First-principles data

1. ScVGe (P4/nmm, tetragonal): r2SCAN meta-GGA (remark: the magnetic order is undecided) net magnetization 0.21 Bohr magnetons per atom
2. In2W3Mo3S6 (P-6): r2SCAN+rVV10 average volume per atom 20.1 Å³ per atom
3. RuTeSe (P213): HSE06 hybrid DFT calculated band-gap energy 1.15 eV
4. Sc5Ta2N5 (I4/mmm): r2SCAN meta-GGA calculated density 7.11 g/cm^3, energy relative to competing phases 90 meV/atom, cohesion energy 6.73 eV/atom, density of states at the Fermi energy 0.37 per eV per atom
5. InP2O2N3 (P21/c, monoclinic): r2SCAN meta-GGA average volume per atom 10.9 Å³ per atom
6. SrLaAlGeO6 (P4/nmm, tetragonal): r2SCAN meta-GGA net magnetization 0.00 Bohr magnetons per atom
7. In7AlP8 (F-43m, cubic), (110)-oriented surface, alternative slab cut: r2SCAN+rVV10 specific surface energy 1.04 J/m^2
8. AgScS2 (P3m1, trigonal), start: r²SCAN: GW (G0W0@r2SCAN) calculated band-gap energy 2.94 eV